With LAK, we obtain for Mg5ZnS2Se3Te in Pm, monoclinic (remark: doubtful: it includes the strain energy of another functional's geometry) a Zn6S2Se3Te–Mg6S2Se3Te mixing energy (Pm endmembers as reference) of 13.35 meV/atom.